Simulation summary

HSE predicts that C2 Si1 Ti1 (space group P3m1, #156) (-2.4% equibiaxial strain in (0001)) has a computed smallest direct gap of 1.459 eV.